Computed values

crystal	case	theory	shortest P-C distance [Å]
gaseous P(tBu)⁺	doublet, rearranged, cation of: (tert-butyl)phosphorus	ωB97X-D3(BJ)	1.758